## SiH2I2 adsorbed on Ni/Si-terminated NiSi(111) precovered with 1.9 (EtCp) per nm², 1.54 nm² cell
rev-vdW-DF2 results
minimum adsorbate–surface Si–Ni distance: 2.34 Å
shortest adsorbate-surface Si-Si bond length: 2.51 Å
minimum adsorbate–surface H–Ni distance: 1.53 Å
longest I-Si bond length in the adsorbate: 2.61 Å
longest Si-H bond length in the adsorbate: 1.80 Å